DFT results

formula; symmetry; case; method; remark; result
elementary step Al(CH3)2ClI* + TiI3* → Ti(CH3)I3* + Al(CH3)ClI* on Al-terminated Al3Ti(110); -; -; optB88-vdW//rev-vdW-DF2; "the same calculation in rev-vdW-DF2 missed its lab check; only an estimate, as no saddle converged"; activation barrier from reactants adsorbed at infinite separation 0.91 eV
bare (110)-oriented tungsten surface; -; "surface W atom (bonded to 10 W, and to Si of the adsorbate; 0.1 Å above the adsorbate-free surface's top heavy atom) beside the adsorbed product of the step SiH2Cl2 → SiH2Cl* + Cl*, coverage 0.88 × 10¹⁴ cm⁻²"; r2SCAN+rVV10; the product may have lower forms; "shortest W–W bond 2.72 Å; longest W–W bond 3.18 Å; W(surface)-Si(adsorbate) bond distance 2.64 Å"
CH2* decomposition to CH* + H* over Mo/N-terminated β-Mo2N(001); -; -; harmonic transition-state theory on RPBE//rev-vdW-DF2; -; "log10(k_f/s⁻¹) at 200 °C 12.5; log10(k_f/s⁻¹) at 300 °C 12.5; log10(k_f/s⁻¹) at 400 °C 12.6; 300 °C reverse rate constant per site at unit coverages, log10(k/s⁻¹) 7.0"
(100)-(2×1) Si0.5Ge0.5 with a single H on each dimer atom, after trading 1.6 H per nm² for Br; -; surface area of 1.23 nm² per cell; HSE06//r2SCAN+rVV10; "one random arrangement of the alloy; r2SCAN+rVV10 missed its lab check on level shifts"; "vacuum-referenced valence-band maximum (VBM) of the slab -5.63 eV; conduction band minimum of the slab relative to vacuum -3.82 eV"
vacuum-separated Hf0.5Zr0.5O2 (101) slab containing 5 cation planes and constructed from the tetragonal structure (space group P42/nmc); -; indexed using lattice parameters 3.6, 3.6 and 5.2 Å, Hf planes alternating with Zr planes, 1 exchange(s) of type O → 2 Cl per 45 Å² on each of the two surfaces; r2SCAN+rVV10; not checked against measurements; "mean bond distance from surface O to its 4 nearest-neighbor cations 2.20 Å; ⟨q_Bader⟩ of surface O_4c -1.33 e"
low-density amorphous InGaZnO4 (4.75 g/cm³); -; "Zn atom (with a share of the trapped electrons; neighbours O at 1.91 Å; nearest metal Zn at 2.35 Å; 4.54 Å from the defect) at an O vacancy holding one H (charge -1; as H on metal; the missing O was bonded to 1 In, 2 Ga and 1 Zn; nearest metals Ga at 1.9 Å, Ga at 2.2 Å, In at 2.3 Å, Ga at 2.9 Å and Zn at 3.0 Å)"; r²SCAN; "not checked against measurements; a learned potential made the glass; metals trap two of the electrons, and in HSE06 such forms are almost never as stable as charge +1; without the cell's charged background, about 0.2 eV higher per unit of positive charge; with the core hole its sign may differ"; "Zn 1s binding energy shift in the initial-state approximation, relative to the Zn mean in the pristine film 0.92 eV; initial-state contribution to the Zn 1s binding energy shift, referenced to the same atom with no defect present 0.07 eV"
gas-phase dissociative ionization e⁻ + Si(tBu)F2 → SiF2 + tBu⁺ + 2 e⁻; -; -; PBE0-D3(BJ)//ωB97X-D3(BJ); not checked against measurements; E_th (thermochemical, 0 K) 8.21 eV
AlMe2Cl adsorbed on α-quartz SiO2(0001) with 9.7 F per nm²; -; coverage 0.70 per nm², intact; r2SCAN+rVV10; at best metastable, as a reacted form is lower in r2SCAN+rVV10; "adsorption-induced deformation energy of the surface 0.08 eV; E(adsorbate in adsorbed geometry) − E(relaxed free adsorbate) 0.06 eV; E_int between the deformed adsorbate and surface -0.70 eV; E_c^nl contribution to E_ads -0.25 eV"
β-Si3N4; P63/m; Ir on Si's site, net spin 1 μB at charge -4 and 0 μB at charge -5; HSE; an unsure charge correction; "charge-state transition level (4-/5-) referenced to the VBM 5.48 eV; charge-state transition level (4-/5-) under the CBM 0.29 eV"
α-gallium(III) nitride; -; substitutional boron impurity at the gallium site (B_Ga), charge +1, spin 1/2, about C3v symmetry, nucleus: N with 3 Ga at 1.93 Å, with the most spin; HSE; -; atomic p spin population ρ_p (PAW sphere) 0.525 electrons
pair of neutral Cr and Rb atoms in vacuum; -; lowest electronic state found, relative to the separated-atom limit; scalar-relativistic r2SCAN; not checked against measurements; "interaction energy at a separation of 1.2 Å 53.15 eV; interaction energy at a separation of 1.3 Å 35.89 eV; interaction energy at a separation of 1.4 Å 24.41 eV; interaction energy at a separation of 1.5 Å 16.77 eV; interaction energy at a separation of 1.6 Å 11.40 eV; interaction energy at a separation of 1.8 Å 5.422 eV"
free-standing ZrO2 slab (parent phase: non-polar orthorhombic Pbcn, orientation: (100), cation layers: 8); -; orientation given in the axes of a 5.0 × 5.6 × 5.2 Å cell, both faces clean; r2SCAN+rVV10; "not checked against measurements; the Pbcn crystal isn't quite a minimum; it may have no barrier to the lower form; only metastable; the k-mesh can miss a band edge"; electron affinity (EA) based on the bulk conduction band edge, averaged over the top and bottom surfaces 2.96 eV